{"compound": "a-SiO2 with a surface OH coverage of 4.1 per nm²", "system": "(1-ethyl-1,4-cyclohexadiene)(ethylbenzene)ruthenium adsorbed on a full inhibitor layer of acetic acid (bound by AcOH + OH* → C2H3O2* + H2O; 3.4 per nm²), 1.45 nm² supercell", "method": "rev-vdW-DF2//r2SCAN+rVV10", "remark": "not checked against measurements; one patch of a glass that a learned potential made; the slab has a lower form", "molecular E_ads, negative for exothermic adsorption [eV]": -0.71}
{"compound": "clean Ru(0001)", "system": "tetrakis(tert-butoxo)hafnium adsorbed, 1.57 nm² supercell", "method": "rev-vdW-DF2//r2SCAN+rVV10", "remark": "this method missed its lab check on desorption", "molecular E_ads, negative for exothermic adsorption [eV]": -2.10}
{"compound": "a-Si3N4 slab terminated by NH2 (4.3 nm⁻²) and NH (4.3 nm⁻²)", "system": "(cyclopentadienyl)tris(dimethylamido)hafnium adsorbed on a full inhibitor layer of butyltrihydroxysilane (bound by Si(nBu)(OH)3 + NH2* → SiC4H11O3* + NH3; 3.4 per nm²), 1.16 nm² supercell", "method": "optB88-vdW//r2SCAN+rVV10", "remark": "not checked against measurements; one patch of a glass that a learned potential made; the slab has a lower form", "molecular E_ads, negative for exothermic adsorption [eV]": -1.04}
{"compound": "clean W(110)", "system": "bis(cyclopentadienyl)dihydridomolybdenum adsorbed on a full inhibitor layer of bis(dimethylamino)dimethylsilane (bound by SiMe2(NMe2)2 → SiC4H12N* + C2H6N*; 1.3 per nm²), less one molecule per cell,, 1.48 nm² supercell", "method": "r2SCAN+rVV10", "remark": "not checked against measurements", "molecular E_ads, negative for exothermic adsorption [eV]": -4.67}
{"compound": "clean (100) surface of TiN", "system": "pentakis(dimethylamido)tantalum adsorbed, 1.16 nm² supercell", "method": "r2SCAN+rVV10", "remark": "not checked against measurements; crowded by its periodic images", "molecular E_ads, negative for exothermic adsorption [eV]": -1.99}
{"compound": "amorphous Al2O3 with 7.2 OH per nm²", "system": "MoOCl4 adsorbed on a full inhibitor layer of acetic acid (bound by AcOH + OH* → C2H3O2* + H2O; 5.4 per nm²), 1.11 nm² cell", "method": "HSE06-D3(BJ)//r2SCAN+rVV10", "remark": "not checked against measurements; one patch of a glass that a learned potential made; the reference layer relaxed to a lower form; the slab has a lower form", "molecular E_ads, negative for exothermic adsorption [eV]": -1.00}